When the reaction Mo(cht)(CO)3 → C10H7MoO3* + H* (by C-H scission; Mo(cht)(CO)3 = tricarbonyl(cycloheptatriene)molybdenum) at a full inhibitor layer of aniline (bound by aniline → C6H6N* + ½ H2; 2.7 per nm²), less one molecule per cell, on clean (110) facet of W (1.48 nm² cell) is calculated with r2SCAN+rVV10, the Bader atomic charge of the W atom taking part in the reaction, at the transition state is 0.42 e, the Bader atomic charge of the C atom taking part in the reaction, at the transition state is -0.42 e and the Bader atomic charge of the H atom taking part in the reaction, at the transition state is -0.21 e.